Calculated properties

## Ni$_{2}$PdF$_{6}$ in P$\bar{3}$1m
r²SCAN+U results
effective mass of electrons: 3.30 m_0

## Gd$_{4}$GeO$_{8}$ in Pnma
r²SCAN results
effective mass of electrons: 0.59 m_0

## C$_{12}$H$_{6}$MnN$_{2}$O$_{4}$ in C2/c
r²SCAN+rVV10 results
effective mass of electrons: 5.30 m_0

## Ca$_{6}$N$_{2}$Se$_{3}$ in R$\bar{3}$c
r²SCAN results
effective mass of electrons: 0.33 m_0

## RhF$_{3}$ in R$\bar{3}$c
r²SCAN results
effective mass of electrons: 3.30 m_0

## NbCu<sub>2</sub>NdRa<sub>2</sub>O<sub>8</sub> in P4/mmm, No. 123
r²SCAN results
effective mass of electrons: 0.95 m_0

## Cs$_{2}$Ag$_{2}$ZrSe$_{4}$ in C222
r²SCAN+rVV10 results
effective mass of electrons: 0.63 m_0

## K$_{2}$SnSb$_{2}$Se$_{6}$ in P$\bar{3}$
r²SCAN+rVV10 results
effective mass of electrons: 0.51 m_0

## Na3In3VCl8 in R-3m
r²SCAN+U+rVV10 results
effective mass of electrons: 0.63 m_0

## Sr$_{8}$As$_{5}$Cl in I$\bar{4}$
r²SCAN+rVV10 results
effective mass of electrons: 0.33 m_0

## Cs$_{2}$InV$_{2}$F$_{7}$ in I4/mmm
r²SCAN+U results
effective mass of electrons: 0.71 m_0

## C14H14MnN2O5S2 in C2/c
r²SCAN+rVV10 results
effective mass of electrons: 2.50 m_0